Computed values

trigonal AlGaInN3 (P3m1), ε_biax = -0.8% in the (0001) plane | LAK | calculated direct band gap 1.414 eV
hexagonal ZrMo3N4 (P-6m2) | PBEsol (remark: doubtful) | C11 549.7 GPa
tetragonal MoSrSe4 (I4_1/a) | PBEsol | formation energy from the elements -0.70 eV per atom
Mo, +1% strain applied along the [111] axis | PBEsol | (ρλ)_ab 5.955 10⁻¹⁶ Ω m² | (ρλ)_c 5.901 10⁻¹⁶ Ω m² | energy difference ΔE with respect to the unstrained lattice 1.489 meV atom⁻¹ | applied uniaxial stress (σ > 0 for tension) 2.839 GPa
B1 CaS | PBE | bulk modulus 57 GPa [experimental value: bulk modulus = 56.7 GPa (oldhamite, XRD under pressure)]
hcp Hf (P63/mmc), at 4 GPa | revPBE | (ρλ)_ab 15.22 10⁻¹⁶ Ω m² | (ρλ)_c 11.85 10⁻¹⁶ Ω m²
cubic Li8Te3S (Pm-3m) | PBEsol | bulk modulus 30 GPa
trigonal ZnCaSe2 (P3m1) | PBEsol | static dielectric constant ε0 9.4